Computed values

| Compound | Space group | System | Functional | Remark | Result |
|---|---|---|---|---|---|
| orthorhombic NiPt5Ge3Si | Amm2 | (010) surface plane, 3.5 Å film | PBEsol | - | mean NN distance 2.318 Å; slab thickness between the outermost nuclei 4.250 Å; shortest interatomic distance d_min 2.188 Å |
| ReFe3 | - | (0001) film, about 10 Å thick ({0001} on the underlying hexagonal axes), with Ir for the outermost Fe | PBEsol | doubtful | mean NN distance 2.463 Å; height difference Δz between the highest and lowest atoms 8.319 Å; distance from a substituted site to the nearest host atom in the film 2.525 Å |
| WC-type NbN | P-6m2 | (11-20) surface, 14.8 Å film | PBE | - | mean NN distance 2.189 Å; slab thickness between the outermost nuclei 13.13 Å; shortest interatomic distance d_min 2.057 Å |
| AlKF4 | - | thin (100)-oriented layer, about 7 Å thick (on the ordered crystal's own axes), with Cl for the outermost F | PBE | - | mean NN distance 1.964 Å; height difference Δz between the highest and lowest atoms 7.695 Å; distance from a substituted site to the nearest host atom in the film 2.145 Å |
| TiZrTe2P | - | freestanding sheet | PBEsol | - | mean NN distance 2.635 Å; height difference Δz between the highest and lowest atoms 6.558 Å; lattice parameter a 3.680 Å; lattice parameter b 6.393 Å; average bond length from Ti to its 6 closest atoms 2.652 Å; average bond length from Zr to its 6 closest atoms 2.708 Å |
| 2H-TaS2 | - | freestanding sheet, 2 layers | PBE+D3(BJ) | - | mean NN distance 2.470 Å; height difference Δz between the highest and lowest atoms 9.173 Å; mean layer spacing 6.031 Å |
| TaMn2Al | Fm-3m | (110) surface, 4.2 Å film | PBEsol | - | mean NN distance 2.443 Å; slab thickness between the outermost nuclei 2.476 Å; shortest interatomic distance d_min 2.411 Å |
| beta-ZnP2 | - | (001) surface plane, 11.2 Å film | PBE | - | mean NN distance 2.225 Å; slab thickness between the outermost nuclei 9.926 Å; shortest interatomic distance d_min 2.081 Å |
| wurtzite MgO | P63mc | (10-10) surface, 11.4 Å film | r2SCAN | - | mean NN distance 1.927 Å; slab thickness between the outermost nuclei 9.335 Å; shortest interatomic distance d_min 1.879 Å |
| Hf3Si2 | P4/mbm | (100) surface, 14.0 Å film | r2SCAN | - | mean NN distance 2.607 Å; slab thickness between the outermost nuclei 12.62 Å; shortest interatomic distance d_min 2.407 Å |
| hexagonal MoN | P63/mmc | (11-20) surface plane, 4.3 Å film | PBE | - | mean NN distance 2.070 Å; slab thickness between the outermost nuclei 2.734 Å; shortest interatomic distance d_min 2.044 Å |
| rhombohedral GeSb2Te4 | R-3m | (10-11) surface plane, 11.3 Å film | PBEsol | - | mean NN distance 2.849 Å; slab thickness between the outermost nuclei 11.07 Å; shortest interatomic distance d_min 2.696 Å |
| monoclinic ordered Ge0.5Si0.5O2 | P2/c | (001) surface plane, 9.3 Å film | PBE | - | mean NN distance 1.736 Å; slab thickness between the outermost nuclei 9.001 Å; shortest interatomic distance d_min 1.642 Å |
| CuAl2-type RhZr2 | - | (101) surface plane, 4.2 Å film | r2SCAN | - | mean NN distance 2.561 Å; slab thickness between the outermost nuclei 2.565 Å; shortest interatomic distance d_min 2.495 Å |
| trigonal SrGeTeS6 | P312 | (11-20) surface plane, 12.7 Å film | PBE | doubtful: the cells may differ in a second way, such as a distortion that only some of them made, so their differences needn't come from the stated change | mean NN distance 2.273 Å; slab thickness between the outermost nuclei 13.23 Å; shortest interatomic distance d_min 2.024 Å |
| tetragonal NbTiO4 | I-4m2 | (100) surface plane, 5.9 Å film | PBEsol | - | mean NN distance 1.900 Å; slab thickness between the outermost nuclei 4.541 Å; shortest interatomic distance d_min 1.796 Å |
| orthorhombic NiCo2Si6 | Immm | (100) surface plane, 5.7 Å film | PBE | - | mean NN distance 2.313 Å; slab thickness between the outermost nuclei 3.827 Å; shortest interatomic distance d_min 2.301 Å |
| orthorhombic Bi2Ca | Cmcm | (001) surface plane, 11.3 Å film | PBEsol | - | mean NN distance 3.201 Å; slab thickness between the outermost nuclei 9.217 Å; shortest interatomic distance d_min 3.015 Å |
| rhombohedral BiSbSeTe2 | R3m | freestanding sheet, 1 layer | PBE+D3(BJ) | - | mean NN distance 3.009 Å; height difference Δz between the highest and lowest atoms 7.175 Å; lattice parameter a 4.218 Å |
| beta-Ag2Se | - | (100) surface plane, 9.0 Å film | PBEsol | - | mean NN distance 2.545 Å; slab thickness between the outermost nuclei 8.843 Å; shortest interatomic distance d_min 2.471 Å |
| monoclinic PtIrSi2 | P21/m | (010) surface plane, 3.6 Å film | PBEsol | - | mean NN distance 2.350 Å; slab thickness between the outermost nuclei 2.427 Å; shortest interatomic distance d_min 2.340 Å |
| rhombohedral ordered Sc0.5In0.5N | R-3m | (11-20) surface plane, 6.5 Å film | PBEsol | - | mean NN distance 2.119 Å; slab thickness between the outermost nuclei 4.749 Å; shortest interatomic distance d_min 2.064 Å |
| SrAl4 | I4/mmm | (100) surface, 13.2 Å film | r2SCAN | - | mean NN distance 2.794 Å; slab thickness between the outermost nuclei 11.34 Å; shortest interatomic distance d_min 2.613 Å |
| Ta2NbCN2 | Amm2 | (010) surface, 13.8 Å film | PBE | - | mean NN distance 2.073 Å; slab thickness between the outermost nuclei 12.90 Å; shortest interatomic distance d_min 1.978 Å |
| rock-salt LaP | Fm-3m | (110) surface plane, 12.7 Å film | PBEsol | - | mean NN distance 2.881 Å; slab thickness between the outermost nuclei 10.33 Å; shortest interatomic distance d_min 2.837 Å |
| ZrAs2 | Pnma | (001) surface, 9.0 Å film | PBEsol | - | mean NN distance 2.629 Å; slab thickness between the outermost nuclei 7.654 Å; shortest interatomic distance d_min 2.577 Å |
| γ-CuTi-type AgZr | - | (001) surface plane, 6.5 Å film | r2SCAN | - | mean NN distance 2.882 Å; slab thickness between the outermost nuclei 4.557 Å; shortest interatomic distance d_min 2.853 Å |
| monoclinic GaIn5As6 | Cm | (010) surface plane, 6.5 Å film | PBE | - | mean NN distance 2.607 Å; slab thickness between the outermost nuclei 4.920 Å; shortest interatomic distance d_min 2.529 Å |
| monoclinic SnHfSe4 | P2/m | freestanding sheet, 1 layer | r2SCAN+D3(BJ) | - | mean NN distance 2.680 Å; height difference Δz between the highest and lowest atoms 3.142 Å; lattice parameter a 3.762 Å; lattice parameter b 6.644 Å |
| HfSSe | C2/m | sheet, 3 layers | r2SCAN+D3(BJ) | - | mean NN distance 2.577 Å; height difference Δz between the highest and lowest atoms 15.44 Å; mean layer spacing 6.119 Å |
| orthorhombic TiSi | Cmmm | (100) surface plane, 9.0 Å film | PBEsol | - | mean NN distance 2.618 Å; slab thickness between the outermost nuclei 7.314 Å; shortest interatomic distance d_min 2.589 Å |
| orthorhombic Ni2CoMnB2 | Fmm2 | (110) surface plane, 3.6 Å film | PBEsol | - | mean NN distance 1.956 Å; slab thickness between the outermost nuclei 2.489 Å; shortest interatomic distance d_min 1.827 Å |